Simulation summary

crystal	symmetry	system	functional	remark	result
HfRuSb	#216	r²SCAN geometry	r²SCAN + Boltzmann transport with a constant mean free path	this method missed its lab check	295 K ordinary Hall coeff. (low field, − for electrons, + for holes) 2.17 ×10⁻¹⁰ m³/C
otherwise clean 2×1 surface of fully strained Si0.25Ge0.75(001) on Si, in-plane strain −3.0%	-	reaction Cl* + H* → HCl(g) (recombinative desorption) at neighbouring atoms of two dimers in one row (Si-Cl and Si-H), 2.36 nm² slab cell	HSE06-D3(BJ)//r²SCAN+rVV10	r2SCAN+rVV10 missed its lab check on barriers; a state with two lone dangling bonds may have a lower, spin-polarized form; one random arrangement of the alloy; the saddle may be that of another motion	reaction barrier 2.20 eV; reverse barrier height with respect to the products in their adsorbed state 0.06 eV; overall barrier height, largest energy difference between any state and a later, higher one, counting desorption 2.55 eV
α-quartz SiO2	#154	complex formed by an arsenic substitutional on silicon and the oxygen self-interstitial (As_Si–O_i), charge 0, spin 1/2, about C1 symmetry, nucleus: As with 5 O at 1.71 to 1.78 Å, part of the defect, 1.72 Å from the atom with the most spin	PBEsol on HSE06 geometries	-	CQ(⁷⁵As) -55.2 MHz; Voronoi spin population of the atom -0.019 electrons
gas-phase reaction Al(iPr-amd)(C2H5)2 → Al(CH3CH(CH3)NC(CH2)NCH(CH3)CH3)(C2H5) + C2H6	-	iPr-amd: N,N'-diisopropylacetamidinate	ωB97M(2)//PBE0-D3(BJ)	not checked against measurements	reaction enthalpy at 298 K 136.4 kJ mol⁻¹